Computed values

- Ru3CuAl4 in No. 47, V_Cu^{0}, periodic cell with 32 atoms: DFT-r2SCAN density of states within about 0.4 eV of the Fermi energy 0.324 states/eV per atom
- MgCu5 in No. 191, V_Mg^{0}, periodic cell with 36 atoms: HSE12s density of states within about 0.4 eV of the Fermi energy 0.260 states/eV per atom
- NiCu3Al in No. 8: DFT-PBEsol density of states within about 0.4 eV of the Fermi energy 0.595 states/eV per atom, DOS spin polarization near EF -10.40 %, largest local spin magnetic moment μ_spin 0.173 Bohr magnetons
- Ti4AuAsN2 in No. 187, P_As, sublattice concentration 1/4: DFT-PBEsol density of states within about 0.4 eV of the Fermi energy 0.499 states/eV per atom
- PdNi2Si2 in No. 127, V_Si^{0}, periodic cell with 30 atoms: DFT-r2SCAN density of states within about 0.4 eV of the Fermi energy 0.293 states/eV per atom
- Hf3Co2Li3 in P-62m: OFR2 density of states within about 0.4 eV of the Fermi energy 0.724 states/eV per atom
- Ba6Ag5Ga in C2/m, In substituting for Ag (site 3 of 3), 1 in 10: DFT-PBEsol density of states within about 0.4 eV of the Fermi energy 0.755 states/eV per atom
- Pd5InGe in No. 123, Au_Pd (12-fold site), sublattice concentration 1/20: rev-vdW-DF2 density of states within about 0.4 eV of the Fermi energy 0.327 states/eV per atom